We ran DFT (r2SCAN) on orthorhombic Ru6NiTa5 (space group Immm) and found that its rigidity modulus is 78.1 GPa, its E-modulus is 213 GPa, its ν is 0.36, its calculated density is 14.3 g/cm^3, its incompressibility K is 256 GPa and its AU is 1.9.
We ran DFT (r2SCAN) on Sc2IrO6 (space group P42/mnm) and found that its rigidity modulus is 77.3 GPa, its E-modulus is 205 GPa, its ν is 0.32, its calculated density is 5.98 g/cm^3, its incompressibility K is 193 GPa and its AU is 2.7.
When monoclinic Ni2CoSc8 (space group C2/m) is calculated with DFT (r2SCAN), the rigidity modulus is 32.5 GPa, the E-modulus is 84.9 GPa, the ν is 0.31, the calculated density is 4.17 g/cm^3, the incompressibility K is 73.0 GPa and the AU is 0.16.
When CaZnPb (space group P63/mmc) is calculated with DFT (r2SCAN), the rigidity modulus is 27.6 GPa, the E-modulus is 67.6 GPa, the ν is 0.22, the calculated density is 6.62 g/cm^3, the incompressibility K is 35.7 GPa and the AU is 0.71.
When orthorhombic InTi2Hf3 (space group Cmmm) is calculated with DFT (r2SCAN), the rigidity modulus is 36.5 GPa, the E-modulus is 98.1 GPa, the ν is 0.34, the calculated density is 10 g/cm^3, the incompressibility K is 104 GPa and the AU is 3.2.
We ran r2SCAN+rVV10 on Ca2AuBi (space group Fm-3m) and found that its rigidity modulus is 28.1 GPa, its E-modulus is 70.5 GPa, its ν is 0.26, its calculated density is 7.57 g/cm^3, its incompressibility K is 48.3 GPa and its AU is 0.48.
We ran DFT (r2SCAN) on rhombohedral PdZnF6 (space group R-3) and found that its rigidity modulus is 29.6 GPa, its E-modulus is 71.8 GPa, its ν is 0.21, its calculated density is 4.91 g/cm^3, its incompressibility K is 38.0 GPa and its AU is 2.5. In experiments on it, the density is 4.9 g/cm³ (LiSbF6 type, X-ray).
When tetragonal IrRuCaC2 (space group I-4m2) is calculated with DFT (r2SCAN), the rigidity modulus is 47.3 GPa, the E-modulus is 127 GPa, the ν is 0.34, the calculated density is 8.33 g/cm^3, the incompressibility K is 115 GPa and the AU is 12.
We ran r2SCAN+rVV10 on SbSiSe3 (space group R-3) and found that its rigidity modulus is 14.9 GPa, its E-modulus is 38.2 GPa, its ν is 0.28, its calculated density is 4.86 g/cm^3, its incompressibility K is 24.5 GPa and its AU is 2.7.
We ran DFT (r2SCAN) on tetragonal AlFeMo (space group I4mm) and found that its rigidity modulus is 104 GPa, its E-modulus is 260 GPa, its ν is 0.25, its calculated density is 7.35 g/cm^3, its incompressibility K is 173 GPa and its AU is 1.1.
When triclinic V2Cr3Mn3O16 (space group P1) is calculated with r2SCAN+U, the rigidity modulus is 73.4 GPa, the E-modulus is 185 GPa, the ν is 0.26, the calculated density is 4.48 g/cm^3, the incompressibility K is 125 GPa and the AU is 0.30.
When orthorhombic Al4RuLa (space group Pmma) is calculated with DFT (r2SCAN), the rigidity modulus is 57.2 GPa, the E-modulus is 141 GPa, the ν is 0.24, the calculated density is 5.00 g/cm^3, the incompressibility K is 87.7 GPa and the AU is 0.37.
When monoclinic Bi4ScY2La (space group P2/m) is calculated with r2SCAN+rVV10, the rigidity modulus is 34.2 GPa, the E-modulus is 85.9 GPa, the ν is 0.26, the calculated density is 7.90 g/cm^3, the incompressibility K is 58.8 GPa and the AU is 1.3.
We ran DFT (r2SCAN) on MnAg3Au4 (space group I4/mmm) and found that its rigidity modulus is 30.6 GPa, its E-modulus is 84.8 GPa, its ν is 0.39, its calculated density is 14.1 g/cm^3, its incompressibility K is 125 GPa and its AU is 1.0.
We ran DFT (r2SCAN) on orthorhombic KVO6HP (space group Pbca) and found that its rigidity modulus is 16.0 GPa, its E-modulus is 41.1 GPa, its ν is 0.28, its calculated density is 2.78 g/cm^3, its incompressibility K is 28.5 GPa and its AU is 0.80.
We ran DFT (r2SCAN) on tetragonal Ag3CuY4 (space group P4/mmm) and found that its rigidity modulus is 31.7 GPa, its E-modulus is 83.0 GPa, its ν is 0.31, its calculated density is 6.68 g/cm^3, its incompressibility K is 72.7 GPa and its AU is 0.06.
We ran DFT (r2SCAN) on rhombohedral TaZr3Ca4N8 (space group R-3m) and found that its rigidity modulus is 141 GPa, its E-modulus is 337 GPa, its ν is 0.20, its calculated density is 5.85 g/cm^3, its incompressibility K is 185 GPa and its AU is 0.05.
We ran DFT (r2SCAN) on Ag2CuP4O12 (space group C2/c) and found that its rigidity modulus is 22.9 GPa, its E-modulus is 59.1 GPa, its ν is 0.29, its calculated density is 4.06 g/cm^3, its incompressibility K is 41.2 GPa and its AU is 2.3.
We ran DFT (r2SCAN) on orthorhombic IrBa2O3 (space group Immm) and found that its rigidity modulus is 51.8 GPa, its E-modulus is 134 GPa, its ν is 0.30, its calculated density is 8.17 g/cm^3, its incompressibility K is 105 GPa and its AU is 0.96.
When orthorhombic PbIn4Sr3 (space group Cmcm) is calculated with DFT (r2SCAN), the rigidity modulus is 24.6 GPa, the E-modulus is 60.4 GPa, the ν is 0.23, the calculated density is 6.10 g/cm^3, the incompressibility K is 36.6 GPa and the AU is 0.05.
We ran DFT (r2SCAN) on skutterudite Pt4LaGe12 and found that its rigidity modulus is 23.4 GPa, its E-modulus is 65.9 GPa, its ν is 0.41, its calculated density is 9.16 g/cm^3, its incompressibility K is 118 GPa and its AU is 1.2.
When orthorhombic AuMgSr2 (space group Amm2) is calculated with DFT (r2SCAN), the rigidity modulus is 10.4 GPa, the E-modulus is 27.7 GPa, the ν is 0.33, the calculated density is 4.88 g/cm^3, the incompressibility K is 27.3 GPa and the AU is 0.52.
When orthorhombic Al2MnTi8 (space group Immm) is calculated with DFT (r2SCAN), the rigidity modulus is 64.3 GPa, the E-modulus is 162 GPa, the ν is 0.26, the calculated density is 4.52 g/cm^3, the incompressibility K is 111 GPa and the AU is 0.18.
We ran DFT (r2SCAN) on CsPbF3 (space group R3c) and found that its rigidity modulus is 6.9 GPa, its E-modulus is 19.3 GPa, its ν is 0.40, its calculated density is 5.97 g/cm^3, its incompressibility K is 32.2 GPa and its AU is 0.94. Experiment gives CsPbF3 (Pm-3m) a density of 6 g/cm³.
When tetragonal AuNi2Ta (space group I-4m2) is calculated with DFT (r2SCAN), the rigidity modulus is 60.3 GPa, the E-modulus is 166 GPa, the ν is 0.38, the calculated density is 15 g/cm^3, the incompressibility K is 227 GPa and the AU is 3.2.
We ran DFT (r2SCAN) on monoclinic V5TlSe8 (space group Cm) and found that its rigidity modulus is 31.5 GPa, its E-modulus is 79.5 GPa, its ν is 0.26, its calculated density is 6.08 g/cm^3, its incompressibility K is 55.3 GPa and its AU is 0.42.
When orthorhombic Ag6MgCa (space group Pmm2) is calculated with DFT (r2SCAN), the rigidity modulus is 23.0 GPa, the E-modulus is 62.2 GPa, the ν is 0.35, the calculated density is 7.81 g/cm^3, the incompressibility K is 69.3 GPa and the AU is 0.21.
When monoclinic BiZnBa2As (space group P2_1/m) is calculated with r2SCAN+rVV10, the rigidity modulus is 16.3 GPa, the E-modulus is 41.4 GPa, the ν is 0.27, the calculated density is 5.83 g/cm^3, the incompressibility K is 29.1 GPa and the AU is 0.88.
When Mg3PdAu (space group Cmcm) is calculated with DFT (r2SCAN), the rigidity modulus is 32.1 GPa, the E-modulus is 84.3 GPa, the ν is 0.31, the calculated density is 7.16 g/cm^3, the incompressibility K is 72.8 GPa and the AU is 3.8.
We ran r2SCAN+rVV10 on orthorhombic CsBr3 (caesium tribromide) (space group Pnma) and found that its rigidity modulus is 3.9 GPa, its E-modulus is 10.6 GPa, its ν is 0.36, its calculated density is 4.08 g/cm^3, its incompressibility K is 12.1 GPa and its AU is 2.3.
When Ho3Ni6Si2 (space group Im-3m) is calculated with DFT (r2SCAN), the rigidity modulus is 76.7 GPa, the E-modulus is 193 GPa, the ν is 0.26, the calculated density is 9.19 g/cm^3, the incompressibility K is 133 GPa and the AU is 0.22.
When CeO(SeO4) (space group C2/c) is calculated with DFT (r2SCAN), the rigidity modulus is 20.7 GPa, the E-modulus is 49.9 GPa, the ν is 0.21, the calculated density is 4.11 g/cm^3, the incompressibility K is 10.6 GPa and the AU is 10.